First-principles data

r2SCAN+rVV10 gives a C atom (bonded to H, 2 C and Ru; one of 4 alike) of intact adsorbed (benzene)(1,3-cyclohexadiene)ruthenium on clean (110)-oriented RuAl surface (coverage 1.00 per nm²) (remark: partly dissociated, with a bond stretched by over 18%; at best metastable, as a reacted form is lower) a height above the adsorbate-free surface's top heavy atom of 2.7 Å.
HSE06 predicts that a pair made of an Al substitutional on Si and a B substitutional on C (AlSi–BC) in 4H-carborundum (in its lowest form at each charge) (remark: its two charges lie on unlike sites or axes; not checked against measurements) has a transition level above valence band (+4/0) of 0.13 eV, a pressure coefficient of the transition level's height above the valence band (+4/0) of 12 meV/GPa and a pressure coefficient of the transition level's depth below the conduction band (+4/0) of -10 meV/GPa.
PBEsol ΔSCF on r2SCAN+rVV10 geometries gives a surface O atom (bonded to 2 H and Ta; donating an H bond to O; 2.1 Å below the adsorbate-free surface's top heavy atom) beside reacted acetic acid (split into C2H3O2 (on Ta) and H (on O)) on amorphous Ta2O5 surface at a coverage of 4.7 OH per nm² (coverage 0.79 per nm²) (remark: its lab check passed, but had no case like this; one small patch, and a learned potential made the glass; the surface is metastable, as it has a lower form; other products may be lower) a core-level O 1s binding energy (from the vacuum level of the adsorbate-free surface, calibrated to one measured line) of 537.98 eV and a core-level O 1s binding-energy shift (relative to the substrate's own line) of 2.64 eV.
r2SCAN+rVV10 gives the etch step (*Si)2(*SiBr)SiBr + HF(g) → (*Si)2SiBrF + *SiHBr (HF breaking the Si-Si dimer bond) on silicon (100) surface in the 2×1 reconstruction with one bromine atom at each end of every dimer (1.18 nm² cell) a length of the new Si-F bond in the product of 1.60 Å and a length of the new Si-H bond in the product of 1.51 Å.